| Formula | Symmetry | Case | Theory | Remark | Result |
|---|---|---|---|---|---|
| amorphous Ga2O3 (a-Ga2O3) | - | O atom (bonded to 3 Ga; to 4 Ga without the defect; 1.72 Å from the defect) at an O vacancy holding one H (charge +1; as H on metal; the missing O was bonded to 3 Ga; nearest metals Ga at 1.8 Å, Ga at 2.1 Å, Ga at 2.4 Å, Ga at 3.2 Å and Ga at 3.5 Å) | LAK on r²SCAN geometries | such values missed their lab check; a learned potential made the glass | ¹⁷O QCC (C_Q) 5.30 MHz |
| clean Ta(110) single-crystal surface | - | ordered monolayer of the carboxylic acid C7HF5O2 (R-COOH → RCOO* + ½ H2, R = pentafluorophenyl) | rev-vdW-DF2 | this kind of calculation missed its lab check; at one density or more, a carboxylate has bent over, and binds through its carbon too | most stable coverage by energy per molecule (among 3.26, 3.72 and 4.35) 3.26 molecules/nm² |
| quartz (O2Si) | No. 154 | Ge(Si)-Cu(i) associate, charge 0, spin 1/2, about C1 symmetry, nucleus: Cu with 2 O at 1.93 to 1.98 Å and 1 Ge at 2.33 Å, part of the defect and with the most spin | PBEsol on HSE06 geometries | this charge is never the stable one | net unpaired spin inside the atomic Voronoi polyhedron 0.307 electrons |
| clean Rh(111) single-crystal surface | - | ordered monolayer of the phosphonic acid C11H26NO3P (R-PO(OH)2 → RPO3H* + ½ H2, R = 11-aminoundecyl), 3.22 molecules per nm², 1 per cell | rev-vdW-DF2 | this kind of calculation missed its lab check; such changes were mostly too negative | work function change upon coating -1.98 eV |